Computed values

bare C54-TiSi2(001), surface Ti atom (bonded to 8 Si, and to C of the adsorbate; level with the adsorbate-free surface's top heavy atom) beside intact adsorbed C2H6, coverage 0.64 per nm² / r²SCAN on r²SCAN+rVV10 geometries (remark: the thin slab distorts; the surface is metastable, as it has a lower form) / Bader charge of Ti (ground state): 1.25 e / Bader charge of Ti (with the core hole, counting its charge): 0.85 e
bare TiN(100), surface Ti atom (bonded to 5 N, and to N of the adsorbate; 0.1 Å below the adsorbate-free surface's top heavy atom) beside intact adsorbed NF3, coverage 0.86 per nm² / r²SCAN on r²SCAN+rVV10 geometries (remark: at best metastable, as a reacted form is lower) / Bader charge of Ti (ground state): 1.80 e / Bader charge of Ti (with the core hole, counting its charge): 1.43 e
rutile titanium dioxide in No. 136, missing titanium atom, charge -4, atom: Ti with 6 O at 1.81 to 2.10 Å, 2.8 Å from the defect / r²SCAN / Bader charge of Ti (ground state): 2.30 e / change in the Bader charge of Ti (from the perfect crystal): -0.04 e